Computed values

r²SCAN, Reuss's bound at 300 K run on InAl11O17 [P63/mmc] finished: Reuss bulk modulus at 300 K by r2SCAN = 162.7 GPa
r²SCAN, Reuss's bound at 300 K run on CaO2 [C2/c] finished: Reuss bulk modulus at 300 K by r2SCAN = 95.9 GPa
r²SCAN, Reuss's bound at 300 K run on BeB2O4 [Cc] finished: Reuss bulk modulus at 300 K by r2SCAN = 240.1 GPa
r²SCAN, Reuss's bound at 300 K run on Y2WN4 [Pnma] finished: Reuss bulk modulus at 300 K by r2SCAN = 128.3 GPa
r²SCAN, Reuss's bound at 300 K run on LaSbSiO6 [P-6c2] finished: Reuss bulk modulus at 300 K by r2SCAN = 156.2 GPa
r²SCAN, Reuss's bound at 300 K run on Ca3(BO3)2 [Pnnm] finished: Reuss bulk modulus at 300 K by r2SCAN = 96.3 GPa
r²SCAN, Reuss's bound at 300 K run on Cs2TlCuVTe4 [P212121] finished: Reuss bulk modulus at 300 K by r2SCAN = 10.1 GPa
r²SCAN, Reuss's bound at 300 K run on FeSi-type osmium monosilicide finished: Reuss bulk modulus at 300 K by r2SCAN = 219.2 GPa
r²SCAN, Reuss's bound at 300 K run on YZr4N6 [Cmcm] finished: Reuss bulk modulus at 300 K by r2SCAN = 206.5 GPa
r²SCAN, Reuss's bound at 300 K run on Na3Li3Fe2F12 fluoride garnet finished: Reuss bulk modulus at 300 K by r2SCAN = 40.5 GPa
r²SCAN, Reuss's bound at 300 K run on CaWN2 [P63/mmc] finished: Reuss bulk modulus at 300 K by r2SCAN = 242.3 GPa
r²SCAN, Reuss's bound at 300 K run on BaMg2Si2O7 [C2/c] finished: Reuss bulk modulus at 300 K by r2SCAN = 61.8 GPa